At the LAK ΔSCF on r²SCAN geometries level, a Zn atom (neighbours O at 1.85, 1.91 and 1.94 Å; nearest metal Zn at 3.28 Å; 2.68 Å from the defect) at an O vacancy (charge +2; the missing O was bonded to 3 In and 1 Zn; nearest metals In at 2.2 Å, In at 2.3 Å, Zn at 2.7 Å, In at 2.7 Å and In at 3.4 Å) in amorphous In-Zn oxide (In:Zn = 5:1) (remark: not checked against measurements; a learned potential made the glass; without the cell's charged background, about 0.2 eV higher per unit of positive charge) shows a Zn 2p XPS binding energy shift vs. the mean over Zn atoms in the defect-free film of 0.51 eV. At the DFT (r2SCAN) level, an O atom (bonded to 3 Ga; 3.63 Å from the defect) at interstitial H (charge -1; as a hydroxyl; nearest metals Ga at 2.5 Å, Ga at 2.5 Å, Ga at 2.6 Å, Ga at 2.6 Å and Ga at 3.0 Å) in indium gallium oxide (amorphous, 1 In per 5 Ga) (remark: such values missed their lab check; a learned potential made the glass; metals trap two of the electrons, and in HSE06 such forms are almost never as stable as charge +1) shows a nuclear quadrupole coupling constant C_Q of ¹⁷O of 5.33 MHz and a η<sub>Q</sub> of 0.26. According to HISS, an ordinary O atom close to the interface between HfO<sub>2</sub> and the underlying Si(001) (1.2 Å into the amorphous HfO2 from interface 2, the lower (001) face of Si against HfO2, total charge +1, reaction: H in a bond of the channel → H on the interface's O) (remark: one path at one site in one model; the reactants have a lower arrangement; not checked against measurements) has an activation energy of the forward reaction of 1.35 eV and a total-energy change from initial to final state of -0.73 eV. According to hybrid DFT (HSE06), Ag on Al's site in α-Al2O3 (space group R-3c) (charge 0, spin 1, about C3 symmetry, nucleus: O with 3 Al at 1.84 to 1.99 Å and 1 Ag at 2.13 Å, 2.13 Å from the atom with the most spin, mean of 3 alike) has an a<sub>iso</sub>(¹⁷O) of -29.3 MHz, an A<sub>dip</sub>(¹⁷O) (A∥ = A<sub>iso</sub> + 2A_dip) of -16.4 MHz, a ¹⁷O quadrupolar coupling constant C<sub>Q</sub> of 2.79 MHz, a quadrupolar asymmetry parameter η<sub>Q</sub> of 0.84, a spin-up minus spin-down electron count in the atom's Voronoi cell of 0.180 electrons and a s-projected spin magnetization within the atom's PAW sphere of 0.008 electrons. At the LAK on r²SCAN geometries level, crystalline GaSb (F-43m) containing 6.25 Mg_Ga impurities per hundred Ga sites (1.1×10²¹ cm⁻³) (neutral dopants in a periodic supercell, lattice constants fixed at the undoped r2SCAN+rVV10 values, without SOC) (remark: not checked against measurements) shows an E<sub>V</sub> − E<sub>F</sub> of 0.357 eV and an E<sub>C</sub> − E<sub>F</sub> of 1.164 eV. At the HISS level, N on O's site in amorphous In-Ga-Zn oxide (In:Ga:Zn = 2:3:1) (Fermi level at the conduction band minimum, against ½N2 and ½O2) (remark: a learned potential made the glass; not checked against measurements, and a related check on crystals missed) shows a SD of E<sub>form</sub> over sites (charge state +1) of 0.59 eV. According to PBEsol on HSE06 geometries, Zn on Ga's site next to Zn on Ga's site in wurtzite GaN (space group P63mc) (charge 0, spin 1, about Cs symmetry, nucleus: Ga with 4 N at 1.93 to 1.95 Å, 1.93 Å from the atom with the most spin) (remark: probably depends on the cell's size) has a spin-up minus spin-down electron count in the atom's Voronoi cell of 0.000 electrons. At the CCSD(T) with measured sublimation enthalpies and rev-vdW-DF2's formation energy of the solid level, the reaction TiCpCl3(g) + 3/2 Si2H6(g) → TiSi2(s) + CpH(g) + SiCl2(g) + 7/2 H2(g) + HCl(g) shows a 298 K reaction enthalpy of 2.06 eV. At the HSE06 on r²SCAN+rVV10 geometries level, monoclinic HfO<sub>2</sub>, space group P21/c, doped with yttrium (6.25% of cation sites) and containing 1.56% compensating oxygen vacancies (in-plane cell vectors of the polar phase's (001) plane scaled by +1% biaxial strain, own orientation of lowest energy, one special quasi-random Hf<sub>30</sub>Y<sub>2</sub>O<sub>63</sub> cell) (remark: not checked against measurements) shows a highest occupied level relative to that of the polar Pca2_1 film, aligned at the anions of -0.05 eV and a ΔE<sub>C</sub> relative to the polar Pca21 film (aligned at the anions) of 0.17 eV. At the RPBE + harmonic transition-state theory on rescaled rev-vdW-DF2 geometries and vibrations level, outward diffusion of F at the Ru(10-10) surface (1.4 F atoms/nm², from its most stable site 2.15 to 4.3 Å deep to that up to 2.15 Å deep) (remark: not checked against measurements) shows a base-10 logarithm of the rate constant in s⁻¹ at 200 °C of 4.0, a base-10 logarithm of the rate constant in s⁻¹ at 300 °C of 5.5 and a base-10 logarithm of the rate constant in s⁻¹ at 400 °C of 6.6. According to BEEF-vdW on rescaled rev-vdW-DF2 geometries, the inward N diffusion step at the RuAl(110) surface terminated by Al and Ru (1.3 N atoms per nm², from the lowest-energy adsorption site to the lowest-energy subsurface site at depth ≤ 2.15 Å) (remark: not checked against measurements) has a ZPE-uncorrected overall barrier of 1.59 eV. According to LC-ωPBE-D3(BJ)/SMD//B3LYP-D4, the aqueous reaction HF + H16GeSi9 (SMILES [SiH2]1[SiH]2[SiH2][SiH]3[SiH2][SiH]1[SiH2][GeH]([SiH2]2)[SiH2]3) → H17FGeSi9 (SMILES F[SiH2][SiH]1[SiH2][SiH]2[SiH2][GeH2][SiH2][SiH]([SiH2]1)[SiH2]2) (undissociated molecules at 1 mol/L in pure water, no explicit solvent) (remark: checked against only a few measurements; the continuum hydrates HF too weakly) has a ΔG at 25 °C of -34.9 kJ mol⁻¹.